Calculations on CmSbSe (P4/nmm) with r²SCAN+rVV10 yield a spin-orbit-corrected formation energy per atom of -1.476 eV per atom and a N(E$_F$) with SOC of 0.014 per eV per atom.
Calculations on CmRuCu (Imma) with DFT-r2SCAN yield a spin-orbit-corrected formation energy per atom of -0.246 eV per atom and a N(E$_F$) with SOC of 0.65 per eV per atom.
Calculations on MnCmSe3 (Cmcm) with DFT-r2SCAN yield a spin-orbit-corrected formation energy per atom of -1.382 eV per atom and a N(E$_F$) with SOC of 0.27 per eV per atom.
With DFT-r2SCAN, we obtain for Ba$_5$CmO$_6$ (C2/m) a spin-orbit-corrected formation energy per atom of -2.791 eV per atom and a N(E$_F$) with SOC of 0.18 per eV per atom.